Within r2SCAN, the (101) face of Ti$_2$Ge (I4/mcm) (15.6 Å film) is found to have a workfunction of 3.64 eV.

A (110) film of Ca2Pd3 (about 9 Å thick, with Ba for the outermost Ca) was studied in optPBE-vdW, where its workfunction equals 2.94 eV.

Within HSE06, the (010) face of V$_5$Si (Cmmm) (6.1 Å film) is found to have a workfunction of 5.13 eV.

The (110) face of half-Heusler MgPdSb (19.9 Å film) was studied in vdW-DF2, where its workfunction equals 4.34 eV.

Within r2SCAN, the (110) face of ThSe (thorium monoselenide) (Pm$\bar{3}$m) (10.2 Å film) is found to have a workfunction of 2.32 eV.

The (001) face of NiCuAl (Cmcm) (9.5 Å film) was studied in HSE12s, where its workfunction equals 4.68 eV.

The (001) face of ScTiP (P4/nmm) (14.1 Å film) was studied in HSEsol, where its workfunction equals 2.44 eV.

Within HISS, the (110) face of fcc zirconium (4.7 Å film) is found to have a workfunction of 3.14 eV. In experiments on Zr (P63/mmc), the work function is 4.05 eV (thermionic).